DFT results

At the one-shot HSE06 on r²SCAN+rVV10 orbitals and geometries level, a freestanding (112)-oriented tetragonal ZrO2 (P42/nmc) thin film with a thickness of 8 cation layers (reference cell for hkl: 3.6 × 3.6 × 5.2 Å, adsorbate loading per face: 1 NH3 per 37 Å²) (remark: not checked against measurements; it may have no barrier to the lower form; only metastable) shows a surface energy (mean of both faces, relative to the crystal and free NH3 at 0 K) of 0.93 J m-2, a ΔE vs. bulk m-phase (P21/c) and free NH3 at 0 K of 364.3 meV per cation and a total-energy change on adsorption per NH3 added to the pristine slab (negative if stabilizing) of -1.565 eV.
According to HSE06 on r²SCAN+rVV10 geometries, a freestanding HfO2 membrane with (101) faces and 4 cation layers, derived from the polar oIII polymorph (Pca2_1) (P ∥ c, 1×2 cell, 1 O²⁻ moved (P− face → P+ face) per 73 Å²) (remark: not checked against measurements; it may have no barrier to the lower form; only metastable) has a surface energy (mean of both faces) of 1.72 J m-2, a relative energy with the bulk monoclinic (P21/c) phase set to zero of 1048.6 meV per cation, a ΔE per added surface charge pair vs. the bare slab (ΔE < 0 is favorable) of -0.603 eV, a vacuum level step across the film (positive-polarization side minus negative-polarization side) of -0.03 eV and an IP − IP_bare (each from the bulk valence band edge and averaged over both faces) of 0.55 eV.
At the LDA on r²SCAN+rVV10 geometries level, a freestanding (101)-oriented tetragonal Hf0.5Zr0.5O2 (P42/nmc) thin film with a thickness of 3 cation layers (3.6 x 3.6 x 5.2 Å reference cell for hkl, interleaved Hf and Zr planes, uncovered surfaces) (remark: not checked against measurements; it may have no barrier to the lower form; only metastable) shows a surface energy (mean of both faces) of 1.44 J m-2, a relative energy with the bulk monoclinic (P21/c) phase set to zero of 758.7 meV per cation and an absolute electrostatic potential energy difference between the vacuum regions on either side of the slab of 0.03 eV.